Simulation summary

r2SCAN meta-GGA predicts that a (11-20) slab of SnCdSeTe (#160) (film thickness 8.5 Å) has an E_vac − E_VBM of 4.6 eV.
DFT (PBE) predicts that SnGeSiN₄ (#11) has a lowest zone-centre optic mode frequency (negative when imaginary) of 87.98 cm-1.